At the HSE06 on r2SCAN geometries level, an O atom (bonded to 2 In and 2 Zn at 1.93 to 2.24 Å) in amorphous In-Ga-Zn oxide (In:Ga:Zn = 5:1:3) (defect-free, quenched sample 3) (remark: such values missed their lab check; a learned potential made the glass) shows a ¹⁷O quadrupole coupling constant (C_Q) of -2.98 MHz.

According to r2SCAN, an O atom (bonded to 2 In and 2 Ga; 2.98 Å from the defect) at an O vacancy holding one H (charge +1; as H on metal; the missing O was bonded to 3 In and 1 Zn; nearest metals In at 2.1 Å, In at 2.3 Å, Zn at 2.3 Å, In at 2.4 Å and Zn at 3.2 Å) in amorphous multicomponent oxide with In, Ga and Zn cations in a mole ratio of 4:2:3 (remark: such values missed their lab check; a learned potential made the glass) has a ¹⁷O quadrupole coupling constant (C_Q) of 3.04 MHz and a quadrupole asymmetry parameter η of 0.58.

According to r2SCAN, an O atom (bonded to 1 In and 3 Zn; 3.52 Å from the defect) at an O vacancy holding one H (charge -1; as H on metal; the missing O was bonded to 1 In, 1 Ga and 1 Zn; nearest metals In at 1.6 Å, Ga at 1.7 Å, Zn at 2.5 Å, Zn at 2.7 Å and Ga at 3.7 Å) in amorphous InGaZnO4 (remark: such values missed their lab check; a learned potential made the glass; metals trap two of the electrons, and in HSE06 such forms are almost never as stable as charge +1) has a ¹⁷O quadrupole coupling constant (C_Q) of 1.43 MHz and a quadrupole asymmetry parameter η of 0.62.

According to r2SCAN, an O atom (bonded to 2 Ga and 2 Zn; to 2 Ga and 1 Zn without the defect; 2.89 Å from the defect) at an O vacancy holding one H (charge -1; as H on metal; the missing O was bonded to 3 Ga; nearest metals Ga at 1.8 Å, Ga at 2.4 Å, Ga at 2.5 Å, Ga at 2.6 Å and Zn at 3.0 Å) in a-GaZnO (Ga:Zn = 2:1) (remark: such values missed their lab check; a learned potential made the glass; metals trap two of the electrons, and in HSE06 such forms are almost never as stable as charge +1) has a ¹⁷O quadrupole coupling constant (C_Q) of 2.57 MHz and a quadrupole asymmetry parameter η of 0.61.

According to HSE06 on r2SCAN geometries, an O atom (bonded to 1 In, 1 Ga and 1 Zn at 1.81 to 2.10 Å) in amorphous multicomponent oxide with In, Ga and Zn cations in a mole ratio of 1:1:2 (defect-free, quenched sample 1) (remark: such values missed their lab check; a learned potential made the glass) has a ¹⁷O quadrupole coupling constant (C_Q) of 5.65 MHz.

According to LAK on r2SCAN geometries, an O atom (bonded to 2 Ga and 1 Zn; 3.49 Å from the defect) at interstitial H (charge -1; as a hydroxyl; nearest metals Ga at 2.5 Å, Ga at 2.6 Å, Ga at 2.6 Å, In at 2.7 Å and Ga at 3.4 Å) in amorphous multicomponent oxide with In, Ga and Zn cations in a mole ratio of 1:2:1 (remark: such values missed their lab check; a learned potential made the glass; metals trap two of the electrons, and in HSE06 such forms are almost never as stable as charge +1; includes a lasting rearrangement of the glass) has a ¹⁷O quadrupole coupling constant (C_Q) of 4.69 MHz.

According to LAK on r2SCAN geometries, an O atom (bonded to 2 In and 2 Zn; 2.77 Å from the defect) at interstitial H (charge +1; as a hydroxyl; nearest metals Zn at 2.6 Å, Zn at 2.6 Å, In at 2.6 Å, Zn at 2.8 Å and Zn at 2.8 Å) in amorphous In-Ga-Zn oxide (In:Ga:Zn = 5:1:6) (remark: such values missed their lab check; a learned potential made the glass; includes a lasting rearrangement of the glass) has a ¹⁷O quadrupole coupling constant (C_Q) of -1.91 MHz.

At the HSE06 on r2SCAN geometries level, an O atom (bonded to 3 In and 1 Zn at 1.94 to 2.24 Å) in amorphous multicomponent oxide with In, Ga and Zn cations in a mole ratio of 3:1:2 (defect-free, quenched sample 6) (remark: such values missed their lab check; a learned potential made the glass) shows a ¹⁷O quadrupole coupling constant (C_Q) of 1.99 MHz.